Computed values

Task: estimate the r2SCAN+D3(BJ)-ATM result for a neutral B vacancy (site 2 of 6) in Na3B20 in Cmmm (46-atom cell).
Answer: electronic density of states near the Fermi level (within about 0.4 eV) 0.065 states/eV per atom

Task: estimate the DFT-HSE06 result for K₂PbSnAs₂(112̄0) surface in P3m1, no. 156 (10.5 Å thick film).
Answer: surface energy γ 0.43 J m-2

Task: estimate the DFT-HSE06 result for La substituting for Ba (6-fold site) in Ba5Co5O14 in P-3m1 (1 in 5) (remark: doubtful).
Answer: calculated widest DOS gap near the Fermi level EF 1.573 eV

Task: estimate the HSE06+D3(BJ) result for AsS2 in P-3m1.
Answer: calculated electronic band gap 0.00 eV

Q: What does MS-B86bl give for a Sb-on-Se substitution in W₃Se₂Te₄ in P6̄m2, no. 187 (substituted fraction x = 1/8) (remark: doubtful: it includes the strain energy of another functional's geometry)?
A: The ΔE_sub is 1.83 eV.

Task: estimate the rVV10 result for a Zr-on-U substitution in UFeSi in Pnma, no. 62 (dopant: Zr, 12.5%).
Answer: electronic density of states near the Fermi level (within about 0.4 eV) 1.357 states/eV per atom, spin polarization near the Fermi level 9.30 %, total magnetization of the cell 3.31 μ_B and maximum local spin moment 0.561 μ_B

Q: What does DFT-HSE06 give for CuGaGe(110) surface in F4̄3m, no. 216 (10.2 Å thick film) (remark: doubtful: it includes the strain energy of another functional's geometry)?
A: The surface energy γ is 0.79 J m-2.

Q: What does DFT-HSE06 give for a (010) film of BaRh₂In₅ (roughly 8 angstroms thick, using the ordered phase's crystallographic axes, outermost indium atoms replaced by zinc)?
A: The electronic density of states near the Fermi level (within about 0.2 eV) is 0.486 states/eV per atom.

Task: estimate the DFT (LDA) result for Sn₂Pt₂SSe₇ in P1, no. 1.
Answer: calculated widest DOS gap near the Fermi level EF 0.449 eV and calculated electronic gap between occupied and empty levels 0.449 eV

Q: What does r2SCAN+SOC give for the (110) surface of V3PdCu in I4mm (4.2 Å film)?
A: The surface energy γ is 2.20 J m-2.

Task: estimate the PBEsol+DMFT result for majindeite (Mg₂Mo₃O₈) (remark: doubtful: a label or description may not fit the structure that was computed).
Answer: maximum PM-phase persistent d-shell moment 0.056 μ_B and largest instantaneous d-shell moment m_inst 1.578 μ_B

Task: estimate the r2SCAN+D3(BJ) result for CsCuF₃ in P4/mbm, no. 127.
Answer: maximum local spin moment 0.772 μ_B

Task: estimate the DFT-HSE06 result for a Ga-on-Ti substitution in MgTiF₆ in R3̄, no. 148 (substituted fraction x = 1/4) (remark: doubtful: the run may have ended in a false, metastable or unconverged electronic or spin state).
Answer: calculated widest DOS gap near the Fermi level EF 6.298 eV and calculated electronic gap between occupied and empty levels 0.000 eV

Q: What does DFT-r2SCAN give for I substituting for Te (site 2 of 4) in a sheet of TaMoTe4 (1 in 24)?
A: The unit-cell edge length a is 3.420 angstrom, the cell length b is 6.503 angstrom, the thickness excluding van der Waals radii is 4.259 angstrom, the ⟨dNN⟩ (dopant site, 3-fold coordination) is 2.791 angstrom and the relative change in area per atom is 0.753 %.

Q: What does DFT-PBEsol give for La₃Ag₄Sn₂Ge₂(110) surface in C2/m, no. 12 (12.9 Å thick film)?
A: The WF is 3.50 eV.

Q: What does DFT (LDA) give for Hf₂Rh₆C in Fm3̄m, no. 225?
A: The electronic density of states near the Fermi level (within about 0.4 eV) is 0.533 states/eV per atom.

Q: What does OFR2 give for body-centered tetragonal Ga(100) surface (11.2 Å thick film) (remark: doubtful)?
A: The electronic density of states near the Fermi level (within about 0.2 eV) is 0.454 states/eV per atom.

Q: What does DFT-r2SCAN give for the (110) surface of Zr4WZn3 in P4/mmm (11.8 Å film)?
A: The WF is 4.22 eV.

Q: What does PET-OMAD-S (machine-learned potential) give for ScPd₆PbGe in P6̄, no. 174?
A: The Hill-averaged shear modulus GH is 38.72 GPa, the E_VRH is 106.5 GPa, the highest Γ-point phonon frequency of the simulation cell is 250.4 cm^-1, the mixing enthalpy with respect to P6̄2m ScPd₆Ge₂ and P6̄2m ScPd₆Pb₂ is 12.03 meV per atom, the Poisson's ratio (Voigt–Reuss–Hill average) is 0.375 and the longitudinal wave velocity of the polycrystalline aggregate is 4.190 km/s.

Q: What does rVV10 give for substitutional Bi in Al in I4/mmm, no. 139 (substituted fraction x = 1/36)?
A: The electronic density of states near the Fermi level (within about 0.4 eV) is 0.406 states/eV per atom.

Q: What does DFT-r2SCAN give for the (11-20) surface of RhCu3Al6 in P3m1 (4.1 Å film)?
A: The surface energy γ is 1.44 J m-2.

Task: estimate the DFT-PBEsol result for Mn₂CoZn(110) surface in P4mm, no. 99 (8.0 Å thick film) (remark: doubtful).
Answer: average nearest-neighbor distance ⟨dNN⟩ 2.381 angstrom, z_max − z_min of the slab's atomic positions 6.496 angstrom and closest atom–atom distance 2.273 angstrom

Q: What does DFT-r2SCAN give for Ti₃Pt₂NiSi₃ in Imm2, no. 44?
A: The formation enthalpy is -0.96 eV/atom.

Q: What does rev-vdW-DF2 give for a neutral Y antisite on the Pd site in Y₂PdAuAl₄ in Amm2, no. 38 (32-atom supercell)?
A: The electronic density of states near the Fermi level (within about 0.4 eV) is 0.406 states/eV per atom.